Computed values

At the DFT-r2SCAN level, calcium oxide in Fm-3m (fully relaxed (111)[11-2] shear deformation) shows a shear modulus (at small strain) of 83 GPa. At the DFT-r2SCAN level, zirconia in Pca2_1 (polar orthorhombic structure with a > c > b, (001) plane sheared in the [100] direction, all other stresses relaxed to zero) shows a shear modulus (at small strain) of 85 GPa.